{"formula": "Nb2Au", "sg": "P4/nmm, No. 129", "xc": "r²SCAN", "formation energy per atom [eV/atom]": -0.14}
{"formula": "MgScSe2", "sg": "P-3m1, No. 164", "case": "neutral Se_{i} center, supercell size: 36 atoms", "xc": "OFR2", "N(E) within ~0.4 eV of E_F [states/eV per atom]": 0.275}
{"formula": "Pt4Cu3AgBi8", "sg": "P-3m1, No. 164", "xc": "GGA-PBEsol", "formation energy per atom [eV/atom]": -0.13}
{"formula": "Ba4SbTe2Cl", "sg": "I4/mmm, No. 139", "xc": "r2SCAN+D3(BJ)-ATM", "orientationally averaged effective hole mass (harmonic average) [mₑ]": 0.396}
{"formula": "SmSF(100) slab", "sg": "P4/nmm, No. 129", "case": "d_slab = 3.9 Å", "xc": "HSE", "remark": "doubtful", "electron affinity χ [eV]": 4.63}
{"formula": "LiSrBi", "sg": "Pnma", "case": "(100) surface, 4.0 Å film", "xc": "HSE", "mean nearest-neighbor separation [Å]": 2.976, "slab thickness between the outermost nuclei [Å]": 3.008, "minimum interatomic distance [Å]": 2.846}
{"formula": "Ti2Nb2CN3(010) slab", "sg": "C2/m, No. 12", "case": "d_slab = 6.1 Å", "xc": "HSEsol", "remark": "doubtful: it includes the strain energy of another functional's geometry", "surface energy per unit area [J m⁻²]": 3.10}
{"formula": "Zr5BSn3", "sg": "P6_3/mcm, No. 193", "xc": "HSE", "N(E) within ~0.4 eV of E_F [states/eV per atom]": 0.504}
{"formula": "IrPTe", "sg": "Pca21", "case": "(010) surface, 6.1 Å film", "xc": "PET-OMAD-S (machine-learned potential)", "surface energy per unit area [J m⁻²]": 0.84}
{"formula": "TiNiSi-type MnCoGe(010) slab", "case": "d_slab = 7.4 Å", "xc": "HSEsol", "N(E) within ~0.2 eV of E_F [states/eV per atom]": 0.213, "spin polarisation of the electronic states near the Fermi level [%]": 4.77, "maximum local spin moment [μB]": 4.134}
{"formula": "Ti2AgAl3(010) slab", "sg": "Cmmm, No. 65", "case": "d_slab = 18.6 Å", "xc": "r2SCAN+SOC", "surface energy per unit area [J m⁻²]": 1.98}
{"formula": "BaSeS", "sg": "Cc, No. 9", "xc": "optB88-vdW", "formation energy per atom [eV/atom]": -1.57}
{"formula": "Hf3AuCu2Zn3", "sg": "P31m, No. 157", "case": "neutral v_{Cu} center, supercell size: 27 atoms", "xc": "GGA-PBEsol", "N(E) within ~0.4 eV of E_F [states/eV per atom]": 0.659}
{"formula": "ordered GeS1.5Se0.5", "sg": "Cm, No. 8", "xc": "rVV10", "calculated widest DOS gap near the Fermi level E_F [eV]": 1.125, "calculated E_gap (HOMO-LUMO) [eV]": 1.125}
{"formula": "V5Sb4(110) slab", "sg": "I4/m, No. 87", "case": "d_slab = 13.8 Å", "xc": "optPBE-vdW", "vacuum work function [eV]": 4.51}
{"formula": "RuTlF6(11-20) slab", "sg": "R-3m, No. 166", "case": "d_slab = 7.7 Å", "xc": "HISS", "maximum local spin moment [μB]": 1.952}
{"formula": "PdAl6Ge2", "sg": "P31m", "case": "neutral Ge vacancy, 27-atom cell", "xc": "r²SCAN", "N(E) within ~0.4 eV of E_F [states/eV per atom]": 0.262}
{"formula": "ThPo2Br2(001) slab", "sg": "C2/m, No. 12", "case": "d_slab = 20.2 Å", "xc": "GGA-PBEsol", "mean nearest-neighbor separation [Å]": 2.943, "slab thickness between the outermost nuclei [Å]": 18.36, "minimum interatomic distance [Å]": 2.888}
{"formula": "Sr2GaSbP(010) slab", "sg": "P2_1/m, No. 11", "case": "d_slab = 4.4 Å", "xc": "HSE", "ionization energy [eV]": 3.54}
{"formula": "V4Al5", "sg": "I4/mmm, No. 139", "xc": "HSE", "N(E) within ~0.4 eV of E_F [states/eV per atom]": 0.442}
{"formula": "InAl3As2Sb2", "sg": "Cmm2", "case": "neutral Sb-on-In antisite, 32-atom cell", "xc": "HSE", "calculated widest DOS gap near the Fermi level E_F [eV]": 0.468, "calculated E_gap (HOMO-LUMO) [eV]": 0.468}
{"formula": "Ag5Hg4P8Cl5", "sg": "C2/m, No. 12", "case": "neutral v_{Ag} center (3-fold site), supercell size: 44 atoms", "xc": "r²SCAN", "remark": "doubtful", "total magnetization of the cell [μB]": 0.000, "maximum local spin moment [μB]": 0.000}
{"formula": "Ca6HfSe2S6", "sg": "Fm-3m, No. 225", "xc": "r²SCAN", "crystallographic density D_x [g cm⁻³]": 3.396, "mean nearest-neighbor separation [Å]": 2.734, "length of lattice vector a [Å]": 11.46, "average nearest-neighbor distance around S (CN = 5) [Å]": 2.820, "average nearest-neighbor distance around Se (CN = 5) [Å]": 2.865}
{"formula": "Cs2WOBr5", "sg": "I4mm, No. 107", "xc": "GGA-PBEsol", "formation energy per atom [eV/atom]": -1.48}
{"formula": "Ta5Mo4(100) slab", "sg": "I4/mmm, No. 139", "case": "d_slab = 9.6 Å", "xc": "r²SCAN", "vacuum work function [eV]": 4.01}
{"formula": "BaSr2Zn", "sg": "P4mm", "case": "neutral Ba-on-Sr antisite (12-fold site), 32-atom cell", "xc": "HSE", "N(E) within ~0.4 eV of E_F [states/eV per atom]": 0.885}
{"formula": "CoPt3", "sg": "Pm-3m, No. 221", "case": "Sn_{Pt} center, sublattice concentration 1/24", "xc": "GGA-PBEsol", "ΔE_sub [eV]": -0.59}
{"formula": "Sr4PSe2", "sg": "Cmcm", "case": "As substituting for P, 1 in 6", "xc": "HSE", "ΔE_sub [eV]": -0.32}
{"formula": "Co3Pd2", "sg": "P63/mmc", "case": "In substituting for Pd, 25% In", "xc": "PBEsol+DMFT", "largest long-lived d-shell local moment in the paramagnetic state [μB]": 1.778, "largest instantaneous d-shell magnetic moment [μB]": 1.935}
{"formula": "Ni2GaO4", "sg": "I4_1/amd, No. 141", "case": "Ge_{Ga} center, sublattice concentration 1/4", "xc": "HSE", "remark": "doubtful: it includes the strain energy of another functional's geometry", "ΔE_sub [eV]": -0.98}
{"formula": "WB (tungsten monoboride)", "sg": "C2/c, No. 15", "case": "Cl_{B} center, sublattice concentration 1/14", "xc": "HSE", "N(E) within ~0.4 eV of E_F [states/eV per atom]": 0.282}
{"formula": "PuOsB2", "sg": "Pnma", "xc": "rVV10", "N(E) within ~0.4 eV of E_F [states/eV per atom]": 1.267, "spin polarisation of the electronic states near the Fermi level [%]": 77.66, "maximum local spin moment [μB]": 4.037}